LiH4PCO3 (P21/c), -2.4% uniaxial strain along [010] by r2SCAN+D3(BJ) → mean electron effective mass 0.60 m_e